Simulation summary

TiMo3N4 [P2/m] / TPSS / electronic density of states near the Fermi level (within about 0.2 eV) 0.450 states/eV per atom
trigonal Sc$_2$TiO$_3$ [P$\bar{3}$m1] / TM / electronic density of states near the Fermi level (within about 0.2 eV) 0.469 states/eV per atom
tetragonal CClN [P4/nmm] / HSE06+D3 / calculated band gap E$_g$ 7.58 eV
tetragonal Ag$_{12}$Sn$_2$BiAs [I4/mmm] / MACE-MPA-0 (machine-learned potential) / bulk modulus K 69 GPa
r-BS / rev-vdW-DF2 / formation energy per atom -0.51 eV/atom
SrIr2B2 [Fddd], +4.5% biaxial strain in the (001) plane, other dimensions held / DFT-r2SCAN (remark: doubtful) / E$_{strained}$ − E$_{unstrained}$ 69.42 meV/atom
monoclinic Ti$_4$CoSe$_8$ [C2/m] / DFT-r2SCAN / lattice parameter a 11.99 Å / b-axis length 7.160 Å / unit cell dimension c 8.595 Å / density ρ 5.510 g/cm3 / mean NN distance 2.539 Å / lattice parameter β (conventional cell) 133.9 deg
Fe5Co2Pd [R3m] / EAM (force field) / bulk modulus K 188 GPa
Ta3BC3 [Imm2] / DFT-PBEsol / volume per atom 10.3 A^3/atom
C5FeS5 [C2/c] / rVV10 / orientationally averaged effective hole mass (harmonic average) 1.842 m_e
La3Li2Sn2 [Immm], -1.2% biaxial strain in the (001) plane / DFT-PBEsol / volume per atom 28.0 A^3/atom
orthorhombic SrCaNb$_2$O$_6$ [Pmn2$_1$], +2.25% strain applied along the [010] axis / DFT-HSE06 / calculated band gap E$_g$ 0.00 eV